Calculated properties

RPBE//r2SCAN+rVV10 run on Si(100)-(2×1):H,OH (one OH and one H per dimer, every OH on the same side of the row) after substituting Cl for 3.4 OH per nm², reaction OH(surface) + HCl(g) → Cl(surface) + H2O(g), in-plane supercell area: 1.18 nm2 (remark: r2SCAN+rVV10 missed its lab check on metals) finished: ΔE_r averaged over coverage from 0 to this value = -0.18 eV, mean reaction energy between 2.5 nm⁻² and this coverage = -0.17 eV
r2SCAN run on amorphous In-Ga-Zn oxide (In:Ga:Zn = 1:3:2), O atom (bonded to 3 Ga; 3.25 Å from the defect) at interstitial H (charge -1; as H on metal; nearest metals Ga at 1.6 Å, Zn at 1.8 Å, Ga at 3.0 Å, Ga at 3.3 Å and Zn at 3.4 Å) (remark: not checked against measurements; a learned potential made the glass; usually not the lowest form at this charge; without the cell's charged background, about 0.2 eV higher per unit of positive charge; with the core hole its sign may differ) finished: initial-state chemical shift of the O 1s binding energy from its mean in the defect-free film = -0.29 eV, O 1s binding energy shift in the initial-state approximation, relative to the same atom without the defect = -0.04 eV
r2SCAN run on InGaZnO4 in a low-density amorphous state at 5.53 g/cm³, O atom (bonded to 1 Ga and 2 Zn; to 2 Ga and 1 Zn without the defect; 3.50 Å from the defect) at an O vacancy holding one H (charge +1; as H on metal; the missing O was bonded to 2 In, 1 Ga and 1 Zn; nearest metals Ga at 1.8 Å, In at 2.2 Å, In at 2.6 Å, Zn at 3.6 Å and Zn at 3.7 Å) (remark: such values missed their lab check; a learned potential made the glass; includes a lasting rearrangement of the glass) finished: ¹⁷O quadrupolar coupling constant C_Q = 4.04 MHz, η_Q = 0.39
r2SCAN + Boltzmann transport with a constant relaxation time run on Rh7Mg4P6 [Im-3m], relaxed using the r2SCAN functional (remark: this method missed its lab check on Hall coefficients for a constant mean free path) finished: initial slope dρ_H/dB of the ordinary Hall resistivity at 295 K (negative if electron-like) = 12.2 ×10⁻¹⁰ m³/C
optB88-vdW//r2SCAN+rVV10 run on bare TiN(100) slab, GaCl3 adsorbed, 1.16 nm² periodic slab model (remark: not checked against measurements; the adsorbed molecule has a nearly broken bond) finished: ΔE_ads for the molecularly adsorbed state (negative = stable) = -3.56 eV
optB88-vdW//rev-vdW-DF2 run on the reaction Al(Me-amd)I2* → AlI2* + Me-amd* on Al/Sc-terminated Al3Sc(111), Me-amd: N,N'-dimethylacetamidinate (remark: this method puts whole depositions too far uphill; an adsorbate has partly split) finished: reaction energy with each species adsorbed separately = 0.21 eV
scalar-relativistic r2SCAN run on isolated neutral Ge–Bi atom pair, energetically most favorable electronic state identified finished: excitation energy from the lowest to the next electron configuration found at 2.2 Å = 0.32 eV
HSE06 ΔSCF on r2SCAN+rVV10 geometries run on amorphous HfO2 with 6.7 OH per nm², N atom (in C8H25HfN4; bonded to 2 C and Hf; one of 2 alike) of reacted Hf(NMe2)4 (turned into C8H25HfN4 (with H from the slab, on Hf and O)), coverage 0.84 per nm² (remark: its lab check passed, but had no case like this; one small patch, and a learned potential made the glass; other products may be lower) finished: N 1s binding energy (referenced to the vacuum level of the adsorbate-free surface, calibrated to one measured line) = 402.40 eV